r2SCAN+rVV10 run on Sr2CuCrO3S [P4/nmm, #129], (100) facet, 3.9-Å-thick slab finished: largest spin moment on one atom = 2.409 μB
DFT (PBEsol) run on Ag8Al3 [C2/m, #12], neutral Al antisite on the Ag site (AlAg) (site 3 of 4), 33-atom supercell, Al-rich conditions finished: formation energy = -0.13 eV
r2SCAN meta-GGA run on Pd5AuIn2 [I4/mmm] finished: lattice constant a = 5.800 Å, lattice constant c = 7.799 Å, density = 12.14 g/cm³, mean distance to the nearest neighbour = 2.830 Å, mean distance from In to its 12 nearest neighbours = 2.853 Å
DFT (PBEsol) run on A15 Nb3Ir, Lu-on-Ir substitution (LuIr), x_Lu = 12.5% finished: density of states within about 0.4 eV of the Fermi level = 0.837 states/eV per atom
MACE-MPA-0 (machine-learned potential) run on CaPtAl [Pbcm], (010) surface, 15.1 Å film finished: surface energy = 1.19 J/m²
r2SCAN+SOC run on RuRh2Pt6 [C2/m, #12] finished: density of states within about 0.2 eV of the Fermi level = 1.472 states/eV per atom
EAM (force field) run on MoNi5 [P-62m, #189] finished: bulk modulus = 151 GPa
r2SCAN+D4 run on InGa6Sb7 [P1], neutral In-on-Ga antisite (site 1 of 6), 28-atom cell, from the pure elements finished: formation energy = 0.09 eV
BEEF-vdW run on Zr4AgZn [P4/mmm, #123], neutral Zr monovacancy (VZr) (13-fold site), 24 atoms per supercell finished: density of states within about 0.4 eV of the Fermi level = 0.842 states/eV per atom
r2SCAN+D3(BJ)-ATM run on MgAg2SnS4 [P-42m, #111], Cl-on-S substitution (ClS), site fraction 1/16 finished: net spin moment of the cell = 1 μB, largest spin moment on one atom = 0.191 μB
HSE06 hybrid DFT run on VPO4F [C2/c], Ti substituting for V, 1 in 4 (remark: doubtful: it includes the strain energy of another functional's geometry) finished: substitution energy = -2.14 eV
r2SCAN meta-GGA run on CoPd5 [Cmmm], (100) surface, 7.6 Å film finished: work function = 4.92 eV